Calculated properties

substrate-free Hf0.5Zr0.5O2 film 8 cation layers thick, cut parallel to the (100) plane of the tetragonal P42/nmc crystal, bare slab biaxially strained by +3%, Hf and Zr on alternating cation planes, indices based on a 3.6 × 3.6 × 5.2 Å unit cell | one-shot HSE06 on r2SCAN+rVV10 orbitals and geometries (remark: not checked against measurements) | bulk energy difference ΔE (equally strained parent crystal minus unstrained monoclinic P21/c) 157.7 meV per cation
a free-standing (111) film of 5 cation layers cut from cubic P-43m HfO2, at +1.5% biaxial strain, bare, held to its symmetry | PBEsol on r2SCAN+rVV10 geometries (remark: not checked against measurements) | bulk energy difference ΔE (equally strained parent crystal minus unstrained monoclinic P21/c) 167.8 meV per cation
substrate-free ZrO2 film 6 cation layers thick, cut parallel to the (001) plane of the tetragonal P42/nmc crystal, indexed with a = 3.6 Å, b = 3.6 Å, c = 5.2 Å, clean slab biaxially strained by +1.5% | r2SCAN on r2SCAN+rVV10 geometries (remark: not checked against measurements) | bulk energy difference ΔE (equally strained parent crystal minus unstrained monoclinic P21/c) 99.9 meV per cation